Calculated properties

## SnCaNaK (space group P-3m1)
r²SCAN results
E_f: -0.35 eV per atom